DFT results

When GaAl4AsSb4 (Imm2) is calculated with vdW-DF3-opt1, the calculated Eg is 0.53 eV.
When the (1 1 0) facet of RuPt2Ni2Al5 (P4mm) (8.5 Å thick layer) is calculated with r2SCAN+rVV10, the surface energy per unit area is 1.83 J/m2.
When the (10-10) facet of MgSc2SnO6 (P-3m1) (5.8 Å thick layer) is calculated with hybrid DFT (HSE06), the calculated direct gap Eg,dir is 2.893 eV.
We ran TM on CsBeBr3 (Cmc2_1) (remark: doubtful: it includes the strain energy of another functional's geometry) and found that its enthalpy of formation is -1.56 eV per atom.
We ran r2SCAN+D3(BJ) on Nb substituting for Y in tetragonal YC2 (I4/mmm) (1 in 8) and found that its DOS within ~0.4 eV of EF is 0.258 states/eV per atom.
When the (1 1 0) facet of fluorite-type radium difluoride (6.7 Å thick layer) is calculated with HSEsol, the calculated direct gap Eg,dir is 6.622 eV.
When Sn substituting for Bi in InBi (P63mc) (1 in 18) is calculated with PET-OMAD-S (machine-learned potential), the substitution energy E_sub is 0.28 eV.
When the (1 0 1) facet of Ti5WCo4 (P4/mmm) (11.8 Å thick layer) is calculated with hybrid DFT (HSE06), the calculated Eg is 0.00 eV.
We ran DD-RSH-CAM on RbMgBO3 (P2_13) and found that its calculated maximum gap around the Fermi energy is 8.849 eV and its calculated energy gap between occupied and unoccupied states is 8.849 eV.
We ran DFT-PBEsol on the (1 1 0) facet of MgScAu2 (Fm-3m) (7.0 Å thick layer) and found that its surface energy per unit area is 1.18 J/m2.
As measured, CdTe (F-43m) has an electron mass of 0.11 m_e (zincblende, 300 K). We ran DFT-PBEsol on zinc-blende CdTe (F-43m) and found that its average electron effective mass is 0.06 mₑ.
When the (0 1 0) facet of MgCdZn2Se4 (Cm) (4.1 Å thick layer) is calculated with HISS, the CBM depth below vacuum is 3.15 eV.
We ran hybrid DFT (HSE06) on As substituting for S in a sheet of WSTe (1 in 12) and found that its calculated maximum gap around the Fermi energy is 1.450 eV and its calculated energy gap between occupied and unoccupied states is 0.000 eV.
When a nanosheet of chromium disulfide (R3m) (4-layer) is calculated with HISS, the average electron effective mass is 0.50 mₑ.
When Ta2Pt9Al (P4/mmm) is calculated with SCAN, the DOS within ~0.4 eV of EF is 0.587 states/eV per atom.
We ran r2SCAN+SOC on Ge-site P (P_{Ge}) (site 3 of 5) in Ge5Si2C (Pm) (site fraction 1/20) (remark: doubtful: it includes the strain energy of another functional's geometry) and found that its substitution energy E_sub is 0.81 eV.